First-principles data

- SrMg$_{2}$Au (Cmcm): BEEF-vdW density of states within about 0.2 eV of the Fermi energy 0.544 states/eV per atom
- Sr$_{4}$Sn$_{2}$Bi$_{5}$(001) (P2/m), 9.9 Å thick film: DFT-HSE06 density of states within about 0.2 eV of the Fermi energy 0.509 states/eV per atom
- HfPt7 (I4/mmm): vdW-DF3-opt2 density of states within about 0.2 eV of the Fermi energy 0.898 states/eV per atom
- BaNiGe2 (R-3m), (10-10) surface, 11.7 Å film: DFT-r2SCAN density of states within about 0.2 eV of the Fermi energy 0.409 states/eV per atom